RuCo2Ti3Si3 (Cm, #8); DFT-PBEsol; average volume per atom: 15 A^3/atom